First-principles data

A neutral vacancy on the Ru sublattice in SnIrRuMg in F-43m, no. 216 (32-atom simulation cell, with respect to the elemental phases) was studied in MS1 (remark: doubtful: it includes the strain energy of another functional's geometry), where its ΔE<sub>f</sub> equals 0.31 eV. A neutral vacancy on the Au sublattice (next to 5 Au and 7 Cu) in Cu<sub>7</sub>Au<sub>5</sub> in C2/m, no. 12 (36-atom cell, Cu-rich growth conditions) was studied in MS1 (remark: doubtful: it includes the strain energy of another functional's geometry), where its ΔE<sub>f</sub> equals 1.09 eV. A neutral vacancy on the Ni sublattice (11-fold site) in Sn<sub>4</sub>Ag<sub>2</sub>Ni<sub>3</sub>Pd<sub>3</sub> in P2/m, no. 10 (24-atom simulation cell, with respect to the elemental phases) was studied in GGA-PBEsol, where its ΔE<sub>f</sub> equals 0.08 eV. Within GGA-PBEsol, a neutral vacancy on the Cl sublattice in AgLiCl<sub>2</sub> in P-4m2, no. 115 (32-atom simulation cell, with respect to the elemental phases) is found to have a ΔE<sub>f</sub> of 3.27 eV. Within r²SCAN, a neutral Zr vacancy in ZrPd6Zn in P4/mmm (32-atom cell, from the pure elements) is found to have a ΔE<sub>f</sub> of 5.13 eV. A neutral Ag antisite on the Pb site in PbAgCs<sub>2</sub>Cl<sub>6</sub> in I4/m, no. 87 (40-atom simulation cell, with respect to the elemental phases) was studied in optB88-vdW (remark: doubtful: it includes the strain energy of another functional's geometry), where its ΔE<sub>f</sub> equals 2.35 eV. A neutral vacancy on the Te sublattice in La<sub>4</sub>As<sub>2</sub>TeS in Imma, no. 74 (32-atom simulation cell, with respect to the elemental phases) was studied in SevenNet-0 (machine-learned potential), where its ΔE<sub>f</sub> equals 3.62 eV. Within r²SCAN+rVV10, a neutral Sb interstitial in CsKAgSb in P21/m (32-atom cell, from the pure elements) is found to have a ΔE<sub>f</sub> of 1.17 eV. Within GGA-PBEsol, a neutral Zn antisite on the Te site (site 1 of 2) in Zn<sub>4</sub>S<sub>2</sub>SeTe in P3m1, no. 156 (48-atom simulation cell, with respect to the elemental phases) is found to have a ΔE<sub>f</sub> of 2.64 eV. A neutral vacancy on the Se sublattice in Ta<sub>2</sub>La<sub>2</sub>O<sub>5</sub>Se<sub>2</sub> in I4/mmm, no. 139 (33-atom simulation cell, with respect to the elemental phases) was studied in r²SCAN, where its ΔE<sub>f</sub> equals 3.85 eV. Within GGA-PBEsol, a neutral vacancy on the As sublattice in Al<sub>4</sub>NPAs<sub>2</sub> in Pmm2, no. 25 (32-atom simulation cell, with respect to the elemental phases) is found to have a ΔE<sub>f</sub> of 2.42 eV. Within r²SCAN, a neutral Al vacancy (site 2 of 4) in Al8PAs7 in R3 (64-atom cell, from the pure elements) is found to have a ΔE<sub>f</sub> of 3.36 eV. Neutral interstitial Pt in Ga<sub>4</sub>InPt<sub>3</sub>La<sub>2</sub> in P-4m2, no. 115 (30-atom simulation cell, with respect to the elemental phases) was studied in BEEF-vdW (remark: doubtful: it includes the strain energy of another functional's geometry), where its ΔE<sub>f</sub> equals 1.02 eV. Within OFR2, a neutral Pt-on-Mo antisite in MoPt3 in P4/mmm (36-atom cell, Mo-rich) (remark: doubtful: it includes the strain energy of another functional's geometry) is found to have a ΔE<sub>f</sub> of 1.04 eV. A neutral As interstitial in As2OS2 in P1 (30-atom cell, from the pure elements) was studied in rVV10, where its ΔE<sub>f</sub> equals 1.68 eV. Within r²SCAN, a neutral Ir vacancy in Ba2Ir2SnSi in P4mm (24-atom cell, from the pure elements) (remark: doubtful: it includes the strain energy of another functional's geometry) is found to have a ΔE<sub>f</sub> of 1.21 eV.